First-principles data

initially bare diamond(100), with symmetric dimers (2×1), after adsorbing 1.0 HCl per nm², cell area 1.01 nm² by r²SCAN+rVV10 (remark: r2SCAN+rVV10's magnetism here may be an artefact; this method missed its lab check on level shifts) → vacuum-level shift ΔE$_{vac}$ from the unmodified surface, with the slab-interior potential as reference -0.09 eV
HBr-covered tetragonal SrTiO$_{3}$(001), SrO-terminated, at 7.4 HBr per nm², starting from the bare surface, cell area 1.21 nm² by rev-vdW-DF2//r²SCAN+rVV10 (remark: a rebuilt layer, which a real surface needn't reach) → vacuum-level shift ΔE$_{vac}$ from the unmodified surface, with the slab-interior potential as reference 3.65 eV
initially bare rutile GeO2(110), after adsorbing 3.7 HCl per nm², 1.07 nm² cell by rev-vdW-DF2//r²SCAN+rVV10 (remark: sensitive to the slab's thickness) → vacuum-level shift ΔE$_{vac}$ from the unmodified surface, with the slab-interior potential as reference -0.26 eV
initially bare α-Al2O3(1-102), after replacing 12.3 O per nm² by S, cell area 1.22 nm² by rev-vdW-DF2//r²SCAN+rVV10 (remark: a rebuilt layer, which a real surface needn't reach) → vacuum-level shift ΔE$_{vac}$ from the unmodified surface, with the slab-interior potential as reference 1.80 eV
GaAs(110) surface carrying 11.8 adsorbed hydrogen atoms per nm², with no adsorbates beforehand, cell area 1.35 nm² by HSE06//r²SCAN+rVV10 (remark: a rebuilt layer, which a real surface needn't reach; r2SCAN+rVV10 missed its lab check on level shifts) → vacuum-level shift ΔE$_{vac}$ from the unmodified surface, with the slab-interior potential as reference 0.24 eV
β-Si3N4(10-10) with 4.5 NH2 and 4.5 NH per nm², after replacing 4.5 NH2 per nm² by Br, 1.32 nm² cell by r²SCAN+rVV10 → vacuum-level shift ΔE$_{vac}$ from the unmodified surface, with the slab-interior potential as reference 1.68 eV
initially bare hexagonal La$_{2}$O$_{3}$(0001) after adsorption of 5.8 HBr per nm², cell area 1.20 nm² by RPBE//r²SCAN+rVV10 (remark: a rebuilt layer, which a real surface needn't reach) → vacuum-level shift ΔE$_{vac}$ from the unmodified surface, with the slab-interior potential as reference 1.58 eV
initially adsorbate-free monoclinic ZrO$_{2}$(001) (restructured, HBr uptake of 5.6 molecules nm⁻²), cell area 1.07 nm² by RPBE//r²SCAN+rVV10 (remark: a rebuilt layer, which a real surface needn't reach) → vacuum-level shift ΔE$_{vac}$ from the unmodified surface, with the slab-interior potential as reference 0.38 eV
I-covered Ge(100) at 1.6 I atoms/nm², starting from the clean p(2×2) buckled-dimer surface, cell area 1.28 nm² by rev-vdW-DF2//r²SCAN+rVV10 (remark: r2SCAN+rVV10 missed its lab check on level shifts) → vacuum-level shift ΔE$_{vac}$ from the unmodified surface, with the slab-interior potential as reference 0.39 eV
initially clean, unterminated 4H-SiC(11$\bar{2}$0) after adsorbing 7.5 nm⁻² of I, cell area 1.07 nm² by HSE06//r²SCAN+rVV10 (remark: r2SCAN+rVV10 missed its lab check on level shifts) → vacuum-level shift ΔE$_{vac}$ from the unmodified surface, with the slab-interior potential as reference -0.17 eV
OH-terminated MgO(111) (initial bridging hydroxyl density 13.1 nm⁻²) with 13.1 OH/nm² exchanged for F, cell area 0.92 nm² by RPBE//r²SCAN+rVV10 → vacuum-level shift ΔE$_{vac}$ from the unmodified surface, with the slab-interior potential as reference 4.06 eV
(101)-oriented anatase-phase TiO$_{2}$ with HCl adsorbed on its previously bare surface at an areal density of 7.8 nm⁻², cell area 1.16 nm² by RPBE//r²SCAN+rVV10 (remark: a rebuilt layer, which a real surface needn't reach) → vacuum-level shift ΔE$_{vac}$ from the unmodified surface, with the slab-interior potential as reference 0.96 eV
GaN(10$\bar{1}$0) with one NH$_{2}$ on each top Ga and one H on each top N, after 4.1 NH$_{2}$ per nm² are replaced by F, cell area 0.99 nm² by r²SCAN+rVV10 → vacuum-level shift ΔE$_{vac}$ from the unmodified surface, with the slab-interior potential as reference 1.52 eV
InP(110) surface carrying 0.7 adsorbed oxygen atoms per nm², with no adsorbates beforehand, cell area 1.47 nm² by RPBE//r²SCAN+rVV10 (remark: r2SCAN+rVV10 missed its lab check on level shifts; this coverage is unstable against its neighbours, or a lower structure was missed) → vacuum-level shift ΔE$_{vac}$ from the unmodified surface, with the slab-interior potential as reference 0.24 eV